Simulation summary

MnAl (#221)
functional: DFT-r2SCAN
remark: doubtful
volume per atom: 13.9 Å³/atom

Cs₂TlCl₅ (#107), -0.75% uniaxial strain along [110]
functional: DFT-r2SCAN
calculated band-gap energy: 2.63 eV

SrCa₃V₂O₈ (#38)
functional: DFT-r2SCAN
volume per atom: 12.2 Å³/atom

Al₂TeS (#123), on the lattice of Ga2TeS
functional: optB88-vdW
DOS near E_F (about ±0.2 eV): 0.357 states/eV per atom
average electron speed at the Fermi level: 8.507 10⁵ m/s

MgCo2Sn (P4/mmm)
functional: MACE-MPA-0 (machine-learned potential)
polycrystalline shear modulus in the Voigt-Reuss-Hill approximation: 62.59 GPa
Young's modulus E in the Hill approximation: 158.1 GPa
single-crystal elastic constant C11: 211.4 GPa
single-crystal elastic constant C12: 52.08 GPa
single-crystal elastic constant C13: 82.93 GPa
single-crystal elastic constant C33: 146.8 GPa

InS, sheet
functional: revTPSS
calculated lowest direct band-gap energy E_dir: 2.170 eV

Os₂Al₃Ga (#5)
functional: DFT-PBEsol
ΔH_f: -0.44 eV/atom

RbKC₂ (#9)
functional: PET-OMAD-S (machine-learned potential)
aggregate shear-wave velocity V_S: 1.461 km/s
θ_D^el: 163.2 K

La3B2C2N2 (C2/m), +1% biaxial strain in the (100) plane
functional: CHGNet 0.3.0 (machine-learned potential)
strain energy per atom: 0.980 meV atom⁻¹
mean biaxial stress (tension positive): 0.970 GPa

TaCo4Au (F-43m), spins alternating (001) planes
functional: HSEsol
DOS near E_F (about ±0.2 eV): 0.400 states/eV per atom
largest local spin magnetic moment μ_spin: 1.507 μ_B

Ga₅As₂Sb₃ (#160), +1.5% biaxial strain in the (0001) plane, other dimensions held
functional: DFT-PBEsol
DOS near E_F (about ±0.2 eV): 0.044 states/eV per atom
strain energy per atom: 4.642 meV atom⁻¹
mean biaxial stress (tension positive): 1.956 GPa

Fe₅Pt₄Ni₄ (#87)
functional: EAM (force field)
remark: without LO-TO splitting
ω_max(Γ): 271 cm⁻¹

Sb₃Te₄ (#176), on the lattice of Sb3Se4
functional: HSEsol
DOS near E_F (about ±0.4 eV): 0.382 states/eV per atom

PtSbSe (#198)
functional: MS-PBEl
ΔH_f: -0.41 eV/atom

LaInCuTeSe₂ (#6)
functional: DFT-PBEsol
DOS near E_F (about ±0.4 eV): 0.408 states/eV per atom

NaLaZr₂O₆ (#146)
functional: DFT-HSE06
volume per atom: 13.5 Å³/atom

In₃Ga₃P₅As (#156), -2% uniaxial strain along [1-100]
functional: DFT-r2SCAN
cell parameter a: 3.986 Å
lattice parameter c: 19.92 Å
crystal density: 4.684 g/cm^3
average distance from each atom to its closest neighbor: 2.416 Å
shortest P–X distance (X in the first shell): 2.350 Å
longest P–neighbour distance in the first coordination sphere: 2.554 Å

HgPtF₆ (#148)
functional: DFT-PBEsol
lowest photon energy hν with α ≥ 10 μm⁻¹: 2.441 eV

C16H28CuN2O2 (C2/c), -1.5% biaxial strain in the (100) plane
functional: r2SCAN+D3(BJ)
magnetization M: 0.02 μ_B/atom

TaWV₂Se₈ (#44), spins ferromagnetic
functional: r2SCAN+D3(BJ)
volume per atom: 20.7 Å³/atom

TaMnCo₂ (#123), spins parallel
functional: DFT-PBEsol
largest local spin magnetic moment μ_spin: 1.886 μ_B
DOS near E_F (about ±0.4 eV): 1.086 states/eV per atom
spin polarisation in the vicinity of the Fermi level: -11.19 %

C18H10F2N2O4 (P-1), at 2 GPa
functional: r2SCAN+D3(BJ)
remark: without LO-TO splitting
ω_max(Γ): 3282 cm⁻¹

Ca₂Ni₃CuSnSi (#156)
functional: MACE-MPA-0 (machine-learned potential)
lowest zone-center optical phonon frequency (negative if imaginary): 50.21 cm⁻¹

GeSn2Zn3O6 (P4mm)
functional: r2SCAN+rVV10
electron band mass: 0.64 mₑ

Sc2Ni6B (Fm-3m), +2.4% uniaxial strain along [110], other dimensions held
functional: DFT-r2SCAN
calculated band-gap energy: 0.00 eV

PbHfSe₃ (#38)
functional: SCAN
lowest photon energy hν with α ≥ 10 μm⁻¹: 1.911 eV
reflectance at 589 nm: 45.57 %
589 nm refractive index: 4.829
absorption index k at 589 nm: 1.228
193 nm refractive index: 1.155
absorption index k at 193 nm: 1.649

Ba₅Sr₃Ca₂Zn₂ (#107), I4mm order with 53% unlike pairs
functional: r2SCAN+SOC
remark: doubtful: it includes the strain energy of another functional's geometry
configurational energy (Imm2 ordering taken as zero): 8.827 meV atom⁻¹

Mg₂Zn₂Se₃Te (#5)
functional: DFT-r2SCAN
volume per atom: 26.0 Å³/atom

Ti5MoCo4 (P4/mmm)
functional: MACE-MPA-0 (machine-learned potential)
ΔH_f: -0.33 eV/atom

1T-TaTe2 (P-3m1)
functional: DFT-HSE06
DOS near E_F (about ±0.2 eV): 0.473 states/eV per atom
average electron speed at the Fermi level: 6.395 10⁵ m/s

BaPtSi3 (I4mm)
functional: PET-OMAD-S (machine-learned potential)
remark: without LO-TO splitting
ω_max(Γ): 345 cm⁻¹

CuAuSn (#139), +3% biaxial strain in the (001) plane
functional: DFT-PBEsol
DOS near E_F (about ±0.2 eV): 0.325 states/eV per atom
mean biaxial stress (tension positive): 2.764 GPa